{"compound": "Sn2CN2O", "space_group": "#56", "system": "P_O, 1 in every 8 substituted", "method": "DFT (PBEsol)", "substitution energy [eV]": 4.93}
{"compound": "GdCoPbSi2", "space_group": "Fmm2", "method": "PET-OMat-S (machine-learned potential)", "Voigt–Reuss–Hill shear modulus [GPa]": 30.30, "Hill-averaged Young's modulus [GPa]": 81.86, "ΔH_mix relative to GdCoSi3 (I4mm) and GdCoPb3 (I4mm) [meV/atom]": 178.3, "Poisson's ratio (Voigt–Reuss–Hill average)": 0.351, "polycrystalline longitudinal sound velocity [km/s]": 3.987, "polycrystalline transverse sound velocity [km/s]": 1.910}
{"compound": "In2Ga2ZnCuO8", "space_group": "Pm", "method": "DFT (PBEsol)", "ΔH_f [eV per atom]": -1.56}
{"compound": "In4NP3", "space_group": "#25", "system": "S_N, 1 in every 4 substituted", "method": "DFT-LDA", "substitution energy [eV]": -1.36}
{"compound": "Li2HfCl6", "system": "S_Cl in a sheet, 1 in every 24 substituted", "method": "r2SCAN meta-GGA", "ionization energy [eV]": 7.39}
{"compound": "Mn4AlC2As(11-20)", "space_group": "#187", "system": "film 5.8 angstroms in thickness", "method": "DFT (PBEsol)", "workfunction [eV]": 4.54}
{"compound": "BaPdGa", "space_group": "#198", "method": "SevenNet-0 (machine-learned potential)", "remark": "without LO-TO splitting", "highest optical phonon frequency at Γ [1/cm]": 176}
{"compound": "MgNi4As2", "space_group": "#136", "method": "OFR2", "DOS within ~0.4 eV of E_F [states/eV per atom]": 0.621}